Calculated properties

## Ga₃PdPt₂YCa₂ (No. 38), under an applied pressure of 3 GPa
HSE06 hybrid DFT results
near-Fermi-level density of states (DOS, window half-width ≈ 0.2 eV): 0.400 states/eV per atom

## SnCu₆ (No. 166), (101̄0) plane strained biaxially by +2.25%, remaining dimensions unchanged
DFT-LDA results
near-Fermi-level density of states (DOS, window half-width ≈ 0.2 eV): 0.298 states/eV per atom

## Ga₂Ag₂Pr (No. 139)
WC results
near-Fermi-level density of states (DOS, window half-width ≈ 0.2 eV): 3.291 states/eV per atom
spin polarization near the Fermi level: 80.12 %
maximum spin magnetic moment on a single atom: 2.104 μ_B

## Ti₂TaS₂Se₄ (No. 8)
r2SCAN+D3(BJ) results
near-Fermi-level density of states (DOS, window half-width ≈ 0.2 eV): 0.424 states/eV per atom
G_VRH: 29.42 GPa
Hill-averaged Young's modulus: 71.14 GPa
ν (Hill average): 0.209

## HfCuF6 (R-3)
TASK results
near-Fermi-level density of states (DOS, window half-width ≈ 0.2 eV): 0.608 states/eV per atom
spin polarization near the Fermi level: -100 %
maximum spin magnetic moment on a single atom: 0.816 μ_B

## Ge3Se4 (C2/m), -1.6% biaxial strain in the (010) plane
DFT-LDA results
near-Fermi-level density of states (DOS, window half-width ≈ 0.2 eV): 0.368 states/eV per atom

## Ta₂FeTeS₅ (No. 8)
r2SCAN+rVV10 results
near-Fermi-level density of states (DOS, window half-width ≈ 0.2 eV): 0.159 states/eV per atom
spin polarization near the Fermi level: -30.82 %
maximum spin magnetic moment on a single atom: 2.479 μ_B

## Ag5NiSn2 (R3m), on the lattice of Cu5NiSn2
DFT-LDA results
near-Fermi-level density of states (DOS, window half-width ≈ 0.2 eV): 0.265 states/eV per atom

## CoPd3 (Pmmn)
DFT (PBEsol) results
near-Fermi-level density of states (DOS, window half-width ≈ 0.2 eV): 1.211 states/eV per atom
spin polarization near the Fermi level: -73.38 %
maximum spin magnetic moment on a single atom: 2.188 μ_B
observed: CoPd3 (phase not stated): ordered moment = 2 μB (for Co, neutron diffraction)

## WNb₅ (No. 123)
MS2 results
near-Fermi-level density of states (DOS, window half-width ≈ 0.2 eV): 1.223 states/eV per atom

## SnSeTe (No. 12), (100) plane strained biaxially by +1%, remaining dimensions unchanged
DFT-LDA results
remark: doubtful: the average over energy may be far from the value at the Fermi level itself, and can even change the other way
near-Fermi-level density of states (DOS, window half-width ≈ 0.2 eV): 0.428 states/eV per atom

## Co₂NbB₄ (No. 71), using the CrCo₂B₄ cell parameters
HSE06 hybrid DFT results
near-Fermi-level density of states (DOS, window half-width ≈ 0.2 eV): 0.166 states/eV per atom

## PtCo₂FeN (No. 123), under an applied pressure of 9 GPa
DFT-LDA results
near-Fermi-level density of states (DOS, window half-width ≈ 0.2 eV): 0.979 states/eV per atom
spin polarization near the Fermi level: -42.45 %
maximum spin magnetic moment on a single atom: 2.371 μ_B

## RhMoTi₂ (No. 225)
r2SCAN meta-GGA results
near-Fermi-level density of states (DOS, window half-width ≈ 0.2 eV): 0.887 states/eV per atom
average band velocity magnitude at EF: 3.729 10⁵ m/s

## IrRu4Ag (P3m1), on the lattice of IrCo4Ag
TPSS results
near-Fermi-level density of states (DOS, window half-width ≈ 0.2 eV): 0.762 states/eV per atom

## Pb₂MoTi₃ (No. 65)
r2SCAN-L results
near-Fermi-level density of states (DOS, window half-width ≈ 0.2 eV): 0.844 states/eV per atom

## Sn₄CuNi₂Co (No. 156), [0001]–[112̄0] shear strain: +3.38%
DFT (PBEsol) results
near-Fermi-level density of states (DOS, window half-width ≈ 0.2 eV): 0.582 states/eV per atom
strain energy: 4.539 meV per atom
stress in shear: 2.536 GPa

## AlCu₂Ca (No. 166), using the BaCu₂Al cell parameters
optB88-vdW+U results
near-Fermi-level density of states (DOS, window half-width ≈ 0.2 eV): 0.509 states/eV per atom
average band velocity magnitude at EF: 6.996 10⁵ m/s

## Ti₂LaBaO₆ (No. 123)
DFT (PBEsol) results
near-Fermi-level density of states (DOS, window half-width ≈ 0.2 eV): 0.260 states/eV per atom

## MnFe₅GeGa (No. 38), uniaxially strained by +1.5% along [010]
r2SCAN-L results
near-Fermi-level density of states (DOS, window half-width ≈ 0.2 eV): 0.733 states/eV per atom
spin polarization near the Fermi level: 6.67 %
maximum spin magnetic moment on a single atom: 2.333 μ_B

## NbRbBr₃ (No. 194)
r2SCAN meta-GGA results
remark: doubtful: a missing or small moment may come from starting with too little spin, or none
near-Fermi-level density of states (DOS, window half-width ≈ 0.2 eV): 0.093 states/eV per atom

## Hf2BiAs (R-3m)
SCAN+rVV10 results
near-Fermi-level density of states (DOS, window half-width ≈ 0.2 eV): 0.391 states/eV per atom
average band velocity magnitude at EF: 4.401 10⁵ m/s

## Ca2Ti2O5 (P4/mmm), on the lattice of Sr2Ti2O5
HSE06 hybrid DFT results
near-Fermi-level density of states (DOS, window half-width ≈ 0.2 eV): 0.142 states/eV per atom
C11: 272.1 GPa
C12: 139.2 GPa
C13: 51.84 GPa
C33: 126.0 GPa
C44: -68.87 GPa

## Pd₂Ge (No. 129), -1.2% biaxial strain parallel to (001)
SG4 results
near-Fermi-level density of states (DOS, window half-width ≈ 0.2 eV): 0.171 states/eV per atom
strain energy: 3.777 meV per atom
mean in-plane stress (negative in compression): -3.407 GPa

## Rh4CuAl3 (R-3m), +0.5% uniaxial strain along [1-100]
optB88-vdW results
near-Fermi-level density of states (DOS, window half-width ≈ 0.2 eV): 0.360 states/eV per atom

## ZnSnPb₂Te₄ (No. 12)
r2SCAN meta-GGA results
near-Fermi-level density of states (DOS, window half-width ≈ 0.2 eV): 0.080 states/eV per atom

## B2 CoSi, uniaxially strained by +1% along [111]
r2SCAN meta-GGA results
near-Fermi-level density of states (DOS, window half-width ≈ 0.2 eV): 0.438 states/eV per atom
average band velocity magnitude at EF: 2.847 10⁵ m/s
spin polarization near the Fermi level: -59.37 %
maximum spin magnetic moment on a single atom: 0.976 μ_B
strain energy: -0.744 meV per atom
uniaxial stress (tension positive): 2.596 GPa

## Al₄Fe₃ (No. 139)
r2SCAN+SOC results
near-Fermi-level density of states (DOS, window half-width ≈ 0.2 eV): 0.609 states/eV per atom
maximum spin magnetic moment on a single atom: 2.420 μ_B
largest single-atom μ_orb (magnitude): 0.045 μ_B

## ordered Sc₂S₀.₅Se₂.₅ (No. 12), uniaxial [100] strain of +2.4%, laterally clamped
r2SCAN meta-GGA results
near-Fermi-level density of states (DOS, window half-width ≈ 0.2 eV): 0.053 states/eV per atom
strain energy: 4.309 meV per atom
uniaxial stress (tension positive): 2.471 GPa

## Cd₂SnS₂Se (No. 107), +0.75% biaxial strain parallel to (110)
DFT-LDA results
near-Fermi-level density of states (DOS, window half-width ≈ 0.2 eV): 0.165 states/eV per atom

## Sn (No. 166)
r2SCAN meta-GGA results
near-Fermi-level density of states (DOS, window half-width ≈ 0.2 eV): 0.519 states/eV per atom
average band velocity magnitude at EF: 13.09 10⁵ m/s

## GaIn₃As₃P (No. 123), +1.2% biaxial strain parallel to (001)
DFT-LDA results
near-Fermi-level density of states (DOS, window half-width ≈ 0.2 eV): 0.574 states/eV per atom